Simulation summary

Formula  Symmetry  System  Theory  Remark  Result
zircon-type hafnium orthosilicate  -  Co_Hf, charge -2, spin 3/2, about Cs symmetry, nucleus: O with 1 Si at 1.60 Å, 1 Co at 2.05 Å and 1 Hf at 2.16 Å, 2.05 Å from the atom with the most spin  r2SCAN on HSE06 geometries  the sign means little, as η is near 1  oxygen-17 quadrupole coupling constant (QCC) 2.62 MHz
Ga2O3 (amorphous)  -  Ga atom (bonded to 5 O; 3.52 Å from the defect) at interstitial H (charge -1; as H on metal; nearest metals Ga at 1.6 Å, Ga at 2.3 Å, Ga at 3.0 Å, Ga at 3.1 Å and Ga at 3.2 Å)  DFT-r2SCAN  such values missed their lab check; a learned potential made the glass; usually not the lowest form at this charge  ⁷¹Ga C_Q -24.9 MHz; quadrupole asymmetry parameter η 0.58
pyridine adsorbed on Si(111), with one OH on each top Si atom  -  coverage 0.87 × 10¹⁴ cm⁻², molecular state  HSE06-D3//r2SCAN+rVV10  not checked against measurements; an idealized termination  E_slab+ads − E_slab − E_ads,free -0.69 eV
polar orthorhombic (Pca21) ZrO2  -  biaxial strain -3% in the (101) film plane, domain-wall-free polarization switching through the t-phase  r2SCAN+rVV10  not checked against measurements  ferroelectric switching barrier 29.1 meV per formula unit; P_sp (half the switching charge along c) 60.7 μC/cm2; projection of the spontaneous electric polarisation onto the film normal 45.0 μC/cm2
clean Al(110) + 1.1 F/nm²  -  recoil ejection of AlF from the surface, 2.492 eV of recoil energy imparted along the outward normal to the entire AlF moiety, attached via 7 Al–Al bonds with its Al lying 1.68 Å beneath the topmost atom, 0.90 nm² simulation cell, 0 K, single run  r2SCAN molecular dynamics  -  restoring force on AlF at 16.52 fs 1.11 eV/Å; restoring force on AlF at 35.39 fs 1.20 eV/Å; restoring force on AlF at 58.28 fs 0.93 eV/Å; restoring force on AlF at 84.43 fs 0.66 eV/Å; restoring force on AlF at 120.39 fs 0.40 eV/Å
elementary step WCl6* → WCl5* + Cl* on the Si termination of tetragonal WSi2(112) at 18.5 nm⁻² W precoverage  -  simulation cell of 1.24 nm² in the surface plane  optB88-vdW//rev-vdW-DF2  this method puts whole depositions too far uphill; an adsorbed state may be short-lived; it may split as it lands; the layer is metastable  ΔE of reaction with adsorbates at infinite separation -4.52 eV
the reaction Ta(NH3)(Cp)* → Ta(NH2)(Cp)* + H* on N-terminated ε-TaN(10-11)  -  -  RPBE//rev-vdW-DF2  the barrier may be far too high, as the path may not begin at the reactant's lowest pose  activation energy (E_a) relative to the adsorbed reactant state 0.39 eV
GaAl3P4  P-43m  Pb on Ga's site, an ordered alloy  DFT-HSE06  this method missed its lab check  q_max (stable charge states) 1 e; q_min (lowest stable charge state) -1 e